{"compound": "zircon-type HfSiO4", "system": "Ti–vacancy defect pair (Ti_Hf–V_O), charge -1, spin 1/2, about Cs symmetry, nucleus: O with 1 Si at 1.61 Å, 1 Ti at 2.13 Å and 1 Hf at 2.20 Å, 2.13 Å from the atom with the most spin, mean of 2 alike", "method": "r2SCAN on HSE06 geometries", "remark": "the sign means little, as η is near 1", "¹⁷O nuclear quadrupole coupling e²Qq/h [MHz]": 2.78}
{"compound": "wurtzite ZnO", "space_group": "P6_3mc, no. 186", "system": "Cu–S defect pair (Cu_Zn–S_O), charge +1, spin 1, about Cs symmetry, nucleus: O with 4 Zn at 1.95 to 1.98 Å, 5.34 Å from the atom with the most spin, mean of 2 alike", "method": "r2SCAN on HSE06 geometries", "remark": "another electronic state than HSE06's", "¹⁷O nuclear quadrupole coupling e²Qq/h [MHz]": -0.58, "net spin within the atom's Voronoi cell [electrons]": 0.023}
{"compound": "beta-Ga2O3", "system": "K on the Ga site, charge -1, spin 1/2, on the Ga site with 6 O at a mean 2.00 Å, about C1 symmetry, nucleus: O with 2 Ga at 1.91 to 2.08 Å and 1 K at 2.35 Å, with the most spin", "method": "r2SCAN on HSE06 geometries", "remark": "this charge is never the stable one", "¹⁷O nuclear quadrupole coupling e²Qq/h [MHz]": -11.1, "net spin within the atom's Voronoi cell [electrons]": 0.746}
{"compound": "monoclinic HfO2", "space_group": "P21/c", "system": "Ba on Hf's site next to W on Hf's site, charge -1, spin 1/2, about C1 symmetry, nucleus: O with 1 W at 2.11 Å and 3 Hf at 2.17 to 2.36 Å, 2.11 Å from the atom with the most spin", "method": "r2SCAN on HSE06 geometries", "¹⁷O nuclear quadrupole coupling e²Qq/h [MHz]": -1.59, "net spin within the atom's Voronoi cell [electrons]": 0.058}
{"compound": "rutile TiO2", "system": "Ir on the Ti site, charge +1, spin 1, about D2h symmetry, nucleus: O with 3 Ti at 1.94 to 1.98 Å, 4.57 Å from the atom with the most spin, mean of 8 alike", "method": "r2SCAN on HSE06 geometries", "remark": "the sign means little, as η is near 1", "¹⁷O nuclear quadrupole coupling e²Qq/h [MHz]": 1.21}
{"compound": "bixbyite In2O3", "system": "Mg–F defect pair (Mg_In–F_i), charge -1, spin 1/2, on the In site with 6 O at a mean 2.18 Å, about C1 symmetry, nucleus: O with 3 In at 2.12 to 2.18 Å and 1 Mg at 2.19 Å, 2.61 Å from the atom with the most spin", "method": "r2SCAN on HSE06 geometries", "remark": "a lower, rearranged state exists", "¹⁷O nuclear quadrupole coupling e²Qq/h [MHz]": 1.37, "net spin within the atom's Voronoi cell [electrons]": 0.093}
{"compound": "h-BN", "space_group": "P63/mmc", "system": "Mg on B's site next to O on N's site, at the measured lattice, charge +1, spin 1/2, about Cs symmetry, nucleus: O with 2 B at 1.41 Å and 1 Mg at 1.95 Å, part of the defect, 2.78 Å from the atom with the most spin", "method": "r2SCAN on HSE06 geometries", "¹⁷O nuclear quadrupole coupling e²Qq/h [MHz]": -5.33, "net spin within the atom's Voronoi cell [electrons]": 0.000}
{"compound": "sapphire (Al2O3)", "system": "N–Cu defect pair (N_O–Cu_i), charge +1, spin 1/2, about C1 symmetry, nucleus: O with 4 Al at 1.91 to 2.08 Å and 1 Cu at 1.96 Å, 1.96 Å from the atom with the most spin", "method": "r2SCAN on HSE06 geometries", "¹⁷O nuclear quadrupole coupling e²Qq/h [MHz]": 2.14, "net spin within the atom's Voronoi cell [electrons]": 0.059}
{"compound": "HfZrO4", "space_group": "Pc", "system": "W on Hf's site next to interstitial H, polar orthorhombic phase, Hf and Zr in alternate (001) planes, charge -2, spin 1/2, about C1 symmetry, nucleus: O with 2 Zr at 2.11 to 2.26 Å, 1 Hf at 2.27 Å and 1 W at 2.29 Å, 2.29 Å from the atom with the most spin", "method": "r2SCAN on HSE06 geometries", "¹⁷O nuclear quadrupole coupling e²Qq/h [MHz]": -1.72, "net spin within the atom's Voronoi cell [electrons]": 0.024}
{"compound": "alpha-quartz GeO2", "space_group": "P3121", "system": "Y on Ge's site, charge +2, spin 3/2, about C1 symmetry, nucleus: O with 2 Ge at 1.75 to 1.76 Å, 5.41 Å from the atom with the most spin", "method": "r2SCAN on HSE06 geometries", "remark": "a lower, rearranged state exists; a state with opposed spins is lower; the ground state is unsure", "¹⁷O nuclear quadrupole coupling e²Qq/h [MHz]": -6.84, "net spin within the atom's Voronoi cell [electrons]": 0.034}
{"compound": "monoclinic ZrO2", "space_group": "P21/c", "system": "N on O's site next to Ti on Zr's site, charge 0, spin 1/2, on the O site with 3 Zr at a mean 2.09 Å, about C1 symmetry, nucleus: O with 1 Ti at 1.86 Å and 2 Zr at 2.15 to 2.22 Å, 2.66 Å from the atom with the most spin", "method": "r2SCAN on HSE06 geometries", "remark": "this charge is never the stable one", "¹⁷O nuclear quadrupole coupling e²Qq/h [MHz]": -1.24, "net spin within the atom's Voronoi cell [electrons]": 0.063}
{"compound": "zircon-type ZrSiO4", "system": "La–La defect pair (La_Zr–La_Zr), charge +2, spin 2, about C2 symmetry, nucleus: O with 1 Si at 1.65 Å and 1 Zr at 2.12 Å, with the most spin, mean of 2 alike", "method": "r2SCAN on HSE06 geometries", "remark": "the defect's images may have set the spin's place", "¹⁷O nuclear quadrupole coupling e²Qq/h [MHz]": -8.21, "net spin within the atom's Voronoi cell [electrons]": 0.517}
{"compound": "cubic Y2O3", "system": "F–Zr defect pair (F_O–Zr_Y), charge +1, spin 1/2, on the Y site with 6 O at a mean 2.28 Å, about C1 symmetry, nucleus: O with 4 Y at 2.24 to 2.31 Å, 4.19 Å from the atom with the most spin", "method": "r2SCAN on HSE06 geometries", "¹⁷O nuclear quadrupole coupling e²Qq/h [MHz]": -0.86, "net spin within the atom's Voronoi cell [electrons]": 0.046}
{"compound": "rutile SnO2", "space_group": "P42/mnm", "system": "Al on Sn's site next to Ga on Sn's site, charge -1, spin 1/2, about Cs symmetry, nucleus: O with 1 Al at 2.09 Å, 1 Sn at 2.19 Å and 1 Ga at 2.23 Å, with the most spin", "method": "r2SCAN on HSE06 geometries", "¹⁷O nuclear quadrupole coupling e²Qq/h [MHz]": -11.7, "net spin within the atom's Voronoi cell [electrons]": 0.819}
{"compound": "hexagonal La2O3", "space_group": "P-3m1, no. 164", "system": "Bi on the La site, charge +1, spin 1/2, about C3v symmetry, nucleus: O with 1 Bi at 2.14 Å and 3 La at 2.48 to 2.61 Å, with the most spin, mean of 3 alike", "method": "r2SCAN on HSE06 geometries", "remark": "this charge is never the stable one", "¹⁷O nuclear quadrupole coupling e²Qq/h [MHz]": -5.52, "net spin within the atom's Voronoi cell [electrons]": 0.166}
{"compound": "alpha-quartz SiO2", "system": "B–S defect pair (B_Si–S_O), charge 0, spin 1/2, about C1 symmetry, nucleus: O with 2 Si at 1.61 to 1.62 Å, 2.96 Å from the atom with the most spin", "method": "r2SCAN on HSE06 geometries", "¹⁷O nuclear quadrupole coupling e²Qq/h [MHz]": -4.91, "net spin within the atom's Voronoi cell [electrons]": 0.023}
{"compound": "wurtzite AlN", "system": "C–O defect pair (C_N–O_N), charge +1, spin 1/2, about C1 symmetry, nucleus: O with 4 Al at 1.93 to 1.96 Å, part of the defect, 3.13 Å from the atom with the most spin", "method": "r2SCAN on HSE06 geometries", "remark": "the sign means little, as η is near 1", "¹⁷O nuclear quadrupole coupling e²Qq/h [MHz]": -0.48}
{"compound": "MgO", "space_group": "Fm-3m, no. 225", "system": "N–N defect pair (N_O–N_O), charge -1, spin 1/2, about D2h symmetry, nucleus: O with 6 Mg at 2.08 to 2.14 Å, 3.02 Å from the atom with the most spin, mean of 8 alike", "method": "r2SCAN on HSE06 geometries", "¹⁷O nuclear quadrupole coupling e²Qq/h [MHz]": 0.21, "net spin within the atom's Voronoi cell [electrons]": 0.004}
{"compound": "sinoite (Si2N2O)", "system": "Al–P defect pair (Al_Si–P_Si), charge -1, spin 1/2, about C1 symmetry, nucleus: O with 2 Si at 1.61 to 1.62 Å, 3.88 Å from the atom with the most spin", "method": "r2SCAN on HSE06 geometries", "remark": "this charge is never the stable one", "¹⁷O nuclear quadrupole coupling e²Qq/h [MHz]": -4.99, "net spin within the atom's Voronoi cell [electrons]": 0.008}